Computed values

r2SCAN+U predicts that monoclinic CoCu₂SiO₅ [No. 12] has a bulk modulus of 126 GPa.